DFT results

| Compound | Space group | Method | Remark | Result |
|---|---|---|---|---|
| HfOsIrGa | F-43m | HSE06 hybrid DFT | - | theoretical least direct gap 0.53 eV; theoretical band gap with spin-orbit coupling 0.29 eV; theoretical least direct gap with spin-orbit coupling 0.36 eV |
| Cs2RbHoCl6 | P21/c | HSE06 hybrid DFT | 4f levels left out | theoretical least direct gap 6.85 eV |
| C25H32F6NO2PRu | P1 | HSE06 hybrid DFT | - | theoretical least direct gap 4.33 eV; theoretical band gap with spin-orbit coupling 4.21 eV |
| C16H10O6 | P21/c | HSE06 hybrid DFT | - | theoretical least direct gap 4.62 eV; theoretical band gap with spin-orbit coupling 4.57 eV |
| TlYSn2Br8 | P2/m | r²SCAN+rVV10 | - | theoretical least direct gap 2.74 eV; theoretical band gap with spin-orbit coupling 2.53 eV |
| CaMn2(P2O7)2 | P1 | HSE06 hybrid DFT | - | theoretical least direct gap 3.07 eV |
| NaLiYCl5 | C2/c | HSE06 hybrid DFT | - | theoretical least direct gap 6.33 eV; theoretical band gap with spin-orbit coupling 6.32 eV |
| Cs2BaCeF8 | I-4m2 | HSE06 hybrid DFT | - | theoretical least direct gap 4.56 eV; theoretical band gap with spin-orbit coupling 4.35 eV; theoretical least direct gap with spin-orbit coupling 4.35 eV |